Calculated properties

Pd4Pt3P2 [P-1] / r2SCAN meta-GGA / elastic stiffness constant C24: 6.7 GPa / elastic stiffness constant C25: -1.2 GPa / elastic stiffness constant C26: 11.6 GPa / elastic stiffness constant C34: 1.7 GPa / elastic stiffness constant C35: -1.8 GPa / elastic stiffness constant C36: 6.0 GPa
TlPdZrLi [F-43m] / r2SCAN meta-GGA / calculated minimum direct energy gap: 1.26 eV / calculated band gap with SOC: 0.62 eV
Rh₃Sr₂As₂ [C2/m] / r2SCAN meta-GGA / interband contribution to ε_2 at 0.5 eV: 42 / interband contribution to ε_2 at 0.75 eV: 31 / interband contribution to ε_2 at 1 eV: 25 / interband contribution to ε_2 at 1.25 eV: 18 / interband contribution to ε_2 at 1.5 eV: 18 / interband contribution to ε_2 at 2 eV: 14
CrYTeO₆ [P-31c] / r2SCAN+SOC / magnetocrystalline anisotropy energy per unit volume: 0.082 MJ/m³ / magnetocrystalline energy: 0.057 meV per magnetic atom
In₃K₂Cl₈ [C2/m] / r2SCAN+rVV10 / small-sphere absorption in water over the 400–700 nm range: 1.7 μm²/μm³ / small-sphere absorption in water over the 700–1350 nm range: 0.69 μm²/μm³
SbSeF [P3m1] / r2SCAN+rVV10 / heat of formation: -1.17 eV atom⁻¹
UON [Pnma] / r2SCAN meta-GGA / cell volume per atom: 12.8 Å^3/atom
NbTaZnO₆ [P-31c] / r2SCAN meta-GGA / zinc electric field gradient (V_zz): 0.72 ×10²¹ V/m² / asymmetry parameter η of the Zn EFG tensor: 0.00 / magnitude of C_Q(Zn): 2.12 MHz / highest Zn NQR frequency: 0.637 MHz / tantalum electric field gradient (V_zz): 14.6 ×10²¹ V/m² / asymmetry parameter η of the Ta EFG tensor: 0.00